{"compound": "AgCu3Ga2", "space_group": "P3m1", "method": "hybrid DFT (HSE06)", "remark": "doubtful: it includes the strain energy of another functional's geometry", "enthalpy of formation [eV per atom]": 0.02}